Within r2SCAN+rVV10, monolayer phosphorene on ZrSiS is found to have a unrelaxed work of separation of 0.307 J/m², a spacing of 3.324 Å, a work function of the contact of 4.821 eV and a change of vacuum level on adding the sheet of -0.041 eV. In impurity on the Ga site at the Pd(001)/GaAs(001) interface (1.56 x 10^14 cm^-2) was studied in r2SCAN (remark: an idealized interface; this method failed its lab check on Si and Ge), where its energy relative to the main interface site (in place of Ga, in the interior of GaAs) equals 0.09 eV, its energy relative to the main interface site (in place of Ga, in the seventh atomic layer of GaAs) equals 0.07 eV, its energy relative to the main interface site (in place of Ga, in the third atomic layer of GaAs) equals 0.00 eV and its energy relative to the main interface site (in place of Ga, in the first atomic layer of GaAs) equals 0.14 eV. Within r2SCAN+rVV10 with HSE06 band edges, the rhombohedral CuAlO2(01-12)/cubic AlAs(110) interface is found to have a valence offset (film less substrate) of -0.75 eV and a conduction offset (film less substrate) of 0.76 eV. Within r2SCAN, TiAl3 on Ge(001) is found to have an interface energy of 0.96 J/m². the orthorhombic Sr3Sn2O7(100)/tetragonal SrS2(112) interface was studied in r2SCAN+rVV10 with HSE06 band edges, where its valence offset (film less substrate) equals -2.49 eV and its conduction offset (film less substrate) equals -0.74 eV. La0.5Bi0.5AlO3/SrZr0.5Ge0.5O3 on LSAT(001) was studied in a dielectric-dependent hybrid with spin–orbit coupling, where its hole barrier from the first layer into the second equals 0.743 eV, its theoretical first layer's gap equals 4.371 eV and its theoretical second layer's gap equals 6.812 eV. the ZrO2–largely disordered HfLa interface, interfacial oxygen 2 nm⁻² was studied in r2SCAN (remark: a learned potential made the glass; this method failed its lab check), where its effective work function equals 3.444 eV. MgIr2 on Ge(111) was studied in r2SCAN with HSE06 band edges (remark: this method failed its lab check), where its electron barrier equals 0.66 eV and its hole barrier equals 0.00 eV. I4/mcm W2B(001) on I-4 Cu2ZnSnS4(100) was studied in r2SCAN+rVV10 (remark: this method failed a lab check: work of separation), where its work of separation equals 3.13 J/m². Within r2SCAN, LaSe on AlGaN2(000-1) is found to have an interface energy of 1.12 J/m². Within r2SCAN+rVV10, tetragonal Mn2Au(001) grown on rhombohedral AgScO2(01-12) (remark: this method failed a lab check: work of separation) is found to have a work of separation of 2.01 J/m². Pm-3n V3Sb(110) on I-42d CuGaTe2(110) was studied in r2SCAN+rVV10, where its shortest distance across equals 2.46 Å and its interface dipole equals -0.67 eV. Within r2SCAN+rVV10 with HSE06 band edges, Pm-3m SrTiO3(110) on Pbam Pb3O4(100) is found to have a valence offset (film less substrate) of -0.66 eV and a conduction offset (film less substrate) of 0.94 eV. Within HSE06 with spin–orbit coupling, Ge/Al0.9375Ga0.0625As on Ge(110) is found to have a hole barrier from the first layer into the second of 1.205 eV, a theoretical first layer's gap of 0.716 eV and a theoretical second layer's gap of 1.963 eV. Within r2SCAN+rVV10 with HSE06 band edges, hexagonal Mo2GaC(0001) on trigonal CaMg2Sb2(0001) (remark: this method failed a lab check: a barrier's change between two metals on one substrate) is found to have an electron barrier of 0.20 eV and a hole barrier of 0.97 eV. the cubic Ag3PO4(110)/orthorhombic LaYO3(100) interface was studied in r2SCAN+rVV10 with HSE06 band edges, where its valence offset (film less substrate) equals -0.37 eV and its conduction offset (film less substrate) equals -4.95 eV.